Calculated properties

We ran r2SCAN on high-angle Σ5 (310)[001] symmetric tilt GB of fcc Cu (remark: not checked against measurements) and found that its work of separation per unit area is 2.82 J/m2.

When ruthenium (0001) surface, bare before adsorption, with 7.9 × 10¹⁴ S atoms/cm² adsorbed (surface unit cell of 0.76 nm²) is calculated with rev-vdW-DF2//r2SCAN+rVV10 (remark: r2SCAN+rVV10 missed its lab check on level shifts), the work function is 5.19 eV and the work function shift with respect to the unmodified surface is -0.04 eV.

When N substituting for S beside an empty S site in the other S sublayer of an unsupported 2H-MoS2 monolayer is calculated with rev-vdW-DF2 (remark: not checked against measurements), the E_form (neutral) relative to the isolated N2 molecule and α-S is 3.94 eV.

When the Al-on-Ti antisite defect 4.0 Å under the Al-terminated (110) face of Al3Ti is calculated with rev-vdW-DF2 (remark: this method missed its lab check on pure metals), the E_f(Al_Ti) with respect to solid Al and Ti is 1.65 eV.

When the reaction OH* + CF3COOH → O2CCF3* + H2O on methylated amorphous SiO2 with 2.8 Si-CH3/nm² and 1.4 OH/nm² (model of SiOCH) (1.45 nm² supercell, gas pressure 10 Pa) is calculated with transition-state theory on rev-vdW-DF2//r2SCAN+rVV10 (remark: this method missed its lab check on sticking probabilities; one patch of a glass that a learned potential made; the slab may have a lower form), the log10 of the site-normalized net reaction rate in s⁻¹ at 150 °C, with competing channels neglected is -5.5, the log10 of the site-normalized net reaction rate in s⁻¹ at 250 °C, with competing channels neglected is -4.7, the log10 of the site-normalized net reaction rate in s⁻¹ at 350 °C, with competing channels neglected is -4.1 and the log10 of the site-normalized net reaction rate in s⁻¹ at 450 °C, with competing channels neglected is -3.7.

We ran HSE06-D3(BJ)//r2SCAN+rVV10 on (diethylamino)trimethylsilane adsorbed on amorphous HfO2 surface bearing 6.7 OH groups per nm² (1.19 nm² surface unit cell) (remark: not checked against measurements; one patch of a glass that a learned potential made) and found that its molecular ΔE_ads (negative for binding) is -1.24 eV.

We ran B2GP-PLYP-D3(BJ)//ωB97X-D3(BJ) on the I⁺ + Sc + 2e⁻ channel in the electron ionization of gas-phase ScI (remark: not checked against measurements; includes a large, rough spin-orbit shift; a ground state's spin is unsure) and found that its 0 K thermochemical threshold energy is 13.33 eV.

We ran scalar-relativistic r2SCAN on the Mo + Re system (two neutral atoms in free space) (spin treatment: unrestricted, state: lowest found) and found that its 2M_S at R = 0.35 Å is 1, its 2M_S at R = 0.45 Å is 3, its 2M_S at R = 0.5 Å is 3, its 2M_S at R = 0.6 Å is 3, its 2M_S at R = 0.7 Å is 3 and its 2M_S at R = 0.8 Å is 3.

We ran optB88-vdW//rev-vdW-DF2 on SiCl3N(CH3)2 adsorbed on Si-terminated CoSi2(111) (remark: the same calculation in rev-vdW-DF2 missed its lab check) and found that its adsorption energy, with more negative values meaning stronger binding is -0.77 eV and its formation energy referenced to gas-phase CH4, NH3, SiH4, HCl and H2 is -1.99 eV.

We ran rev-vdW-DF2 on Al(C2H5)Cl2 adsorbed on Al-terminated θ-CuAl2(001) (remark: this method missed its lab check) and found that its adsorption energy, with more negative values meaning stronger binding is -1.70 eV and its formation energy w.r.t. Al(s) + CH4(g) + HCl(g) + H2(g) is -2.45 eV.

We ran transition-state theory on r2SCAN+rVV10 on the reaction Si-O + H2O → Si-OH + H-O of one molecule with one Si-O bond in Si36O75H6 model of amorphous SiO2 with a 1:6 OH-to-Si ratio (one bond selected for low E_TS, r = 1.63 Å, CN(attacked Si) = 4 O, CN(leaving O) = 2 Si, θ(Si–O–Si) = 138°) (remark: not checked against measurements; the glass is a bond-switching model; may be several orders of magnitude too high; no tunnelling or back reaction) and found that its log10 of the rate constant in s⁻¹ from the pre-reaction complex at 25 °C is 0.4 and its log10 of the number of reactions per bond per second at 25 °C when equilibrated with the gas at 1 bar is -0.2.

When the V_Lu defect in orthorhombic lutetium silicide LuSi (space group Cmcm, orthorhombic) is calculated with r2SCAN (remark: not checked against measurements), the migration volume along c is 5.9 Å3, the Vineyard attempt frequency along c is 8.9 THz and the unstable-mode frequency (magnitude) at the saddle point for diffusion along [001] is 2.0 THz.

We ran scalar-relativistic MP2 on an isolated pair of neutral Kr and Lu atoms (lowest electronic state found, relative to the separate atoms) (remark: not checked against measurements) and found that its interaction energy ΔE_int at 2 Å is 5.179 eV, its interaction energy ΔE_int at 2.2 Å is 2.635 eV, its interaction energy ΔE_int at 2.4 Å is 1.450 eV, its interaction energy ΔE_int at 2.6 Å is 0.882 eV, its interaction energy ΔE_int at 2.8 Å is 0.460 eV and its interaction energy ΔE_int at 3.75 Å is 0.033 eV.

We ran r2SCAN on the vacancy Frank partial in cubic BN (space group F-43m, cubic) (1/3⟨111⟩ partial dislocation, line along ⟨110⟩, fault in the (111) plane, core configuration of lowest energy found, periodic dipoles with 12 Å between cores) (remark: not checked against measurements; the cell has little or no gap, so it may not be converged) and found that its smallest bond angle in the nitrogen-core dislocation structure is 98 degrees and its largest bond angle in the N core is 141 degrees.

When HfCl4 adsorbed on a full inhibitor layer of 3-hexyne (bound by hexyne → C6H9* + ½ H2; 3.4 per nm²) on bare tungsten(110) (1.48 nm² surface unit cell) is calculated with r2SCAN+rVV10 (remark: not checked against measurements), the molecular ΔE_ads (negative for binding) is -0.48 eV.

When the gas-phase reaction VCl3(OSiMe3) → VCl3 + OSiMe3 is calculated with PBE0-D3(BJ), the V-O bond length to the leaving ligand in the reactant is 1.695 Å, the Σ(Wiberg-Mayer bond orders) to the leaving ligand is 1.19, the relaxed bond force constant k_relaxed for the bond that dissociates is 486 N/m, the Σq_Bader over the atoms of the leaving ligand, reactant state is -0.39 e and the D_e (frozen fragment geometries) is 424 kJ/mol.

We ran RPBE on r2SCAN geometries on vacancy-mediated migration of lithium in cubic Ir (space group Fm-3m, cubic) (substituting for Ir, as a complex with a vacant Ir site) (remark: not checked against measurements) and found that its 3D migration barrier is 2.24 eV, its highest saddle-point energy for solute jumps, relative to the most stable solute–vacancy pair is 0.67 eV and its solute–vacancy binding energy (positive = attractive) is -0.08 eV.

We ran RPBE + defect scattering theory on the In_Ti defect in orthorhombic titanium silicide TiSi2 (space group Fddd, orthorhombic) (cell axes in order of increasing length a, b, c) (remark: not checked against measurements) and found that its average residual resistivity per at.% over crystal directions, dilute limit is 38.0 μΩ cm per at.%.

We ran r2SCAN+rVV10//rev-vdW-DF2 on the formation of solid NiSi2 from gaseous Ni(CH2CHCH2)2 and Si2H6 with release of 3 C2H2(g) and 5 H2(g) (remark: this method missed its lab check, putting depositions too far uphill) and found that its reaction energy without zero-point or thermal corrections is 5.10 eV, its Gibbs free energy change at 200 °C for gaseous reactants and products each at 1 bar is 0.77 eV, its Gibbs free energy change at 300 °C for gaseous reactants and products each at 1 bar is 0.01 eV and its Gibbs free energy change at 400 °C for gaseous reactants and products each at 1 bar is -0.76 eV.

When a Ga atom (bonded to 4 O at 1.80 to 1.90 Å) in amorphous In-Ga-Zn oxide (In:Ga:Zn = 2:1:1) (defect-free, quenched sample 5) is calculated with LAK on r2SCAN geometries (remark: such values missed their lab check; a learned potential made the glass), the ⁷¹Ga quadrupole coupling C_Q (eQV_zz/h) is 25.0 MHz.

When a single interstitial Mo atom in a-Ru50Zr50 (relaxed from the largest voids, site-averaged) is calculated with r2SCAN (remark: a learned potential made the glass), the net Bader charge on Mo in the relaxed resting position is -0.42 e, the atoms-in-molecules (AIM) volume of Mo at its stable site is 19.8 Å3, the on-site magnetic moment of molybdenum in its relaxed configuration is 0.0 Bohr magnetons and the equilibrium distance between Mo and the closest atom is 2.47 Å.

We ran r2SCAN+rVV10 on the removal of one surface atom as GeF4(g) on Si0.5Ge0.5(100)-(2×1), initially with one H on each dimer atom, in which 4.9 H per nm² have been swapped for F (surface unit cell of 1.23 nm²) (remark: not checked against measurements; a rebuilt layer, which a real surface needn't reach; an upper bound; one random arrangement of the alloy) and found that its energy cost of removal at the easiest site found, with any ligands abstracted from the surface is 6.19 eV.

When an O atom (bonded to 2 In and 2 Ga; 3.44 Å from the defect) at interstitial H (charge -1; as a hydroxyl; nearest metals Zn at 2.2 Å, Zn at 2.3 Å, Ga at 2.4 Å, In at 2.7 Å and In at 3.0 Å) in a-InGaZnO4 is calculated with LAK on r2SCAN geometries (remark: such values missed their lab check; a learned potential made the glass; it may ionize in a larger cell; metals trap two of the electrons, and in HSE06 such forms are almost never as stable as charge +1; includes a lasting rearrangement of the glass), the ¹⁷O QCC (C_Q) is -1.79 MHz.

We ran r2SCAN on orthorhombic strontium zinc antimonide SrZnSb2 (space group Pnma, orthorhombic) (r²SCAN geometry, b < c < a setting) (remark: without dispersion, so weakly bound layers or chains may lie too far apart; its Fermi surface is small, so slight doping could change this greatly) and found that its ballistic conductance per unit area across the (001) plane is 0.0185 ×10¹⁵ S/m², its ballistic conductance per unit area across the (100) plane is 0.0170 ×10¹⁵ S/m², its ballistic conductance per unit area across the (010) plane is 0.0212 ×10¹⁵ S/m², its ballistic conductance per unit area across the (110) plane is 0.0211 ×10¹⁵ S/m², its ballistic conductance per unit area across the (101) plane is 0.0185 ×10¹⁵ S/m² and its ballistic conductance per unit area across the (011) plane is 0.0192 ×10¹⁵ S/m².